TPSS run on ordered Hf0.75Zr0.25O2 (space group P-4m2) (remark: doubtful) finished: hole conductivity effective mass (directional harmonic mean) = 1.239 mₑ
GGA-PBE run on tetragonal Ruddlesden-Popper Sr3Hf2O7 finished: hole conductivity effective mass (directional harmonic mean) = 1.394 mₑ
revTPSS run on AgLi3H8N4 (space group I-4), +3% biaxial strain in the (001) plane (remark: doubtful) finished: hole conductivity effective mass (directional harmonic mean) = 2.551 mₑ
r2SCAN+D3(BJ) run on orthorhombic tridymite (silicon dioxide) (space group C222_1) (remark: doubtful) finished: hole conductivity effective mass (directional harmonic mean) = 2.577 mₑ
r2SCAN+D3(BJ) run on ordered MoSe1.5Te0.5 (space group Imm2), biaxial ε∥ = +1.5%, (010) plane finished: hole conductivity effective mass (directional harmonic mean) = 0.948 mₑ, energy relative to the unstrained structure = 5.704 meV atom⁻¹, mean biaxial stress (tension positive) = 2.882 GPa
TPSS run on MgSiAs2 (space group Pna21) finished: hole conductivity effective mass (directional harmonic mean) = 0.307 mₑ
GGA-PBE run on TaNbO5 (space group Pm), biaxial ε∥ = +1%, (010) plane (remark: doubtful) finished: hole conductivity effective mass (directional harmonic mean) = 2.235 mₑ
GGA-PBE run on Cs2Pb2Cl3Br3 (space group P-4m2), biaxial ε∥ = +3%, (001) plane finished: hole conductivity effective mass (directional harmonic mean) = 0.221 mₑ, mean biaxial stress (tension positive) = 1.265 GPa
PBEsol+U run on Pb2HfTiO6 (space group P4mm), biaxial ε∥ = +1.5%, (100) plane finished: hole conductivity effective mass (directional harmonic mean) = 0.541 mₑ, energy relative to the unstrained structure = 4.077 meV atom⁻¹, mean biaxial stress (tension positive) = 3.164 GPa
GGA-PBE run on chromic oxide (space group R-3c) (remark: doubtful) finished: hole conductivity effective mass (directional harmonic mean) = 2.645 mₑ
optB86b-vdW run on SnGe3TeSe3 (space group Pm), +2.4% biaxial strain in the (001) plane, other dimensions held finished: hole conductivity effective mass (directional harmonic mean) = 0.507 mₑ
rSCAN run on Ge4S2SeTe (space group Pm), +2% (001) biaxial strain, out-of-plane dimension fixed finished: hole conductivity effective mass (directional harmonic mean) = 0.811 mₑ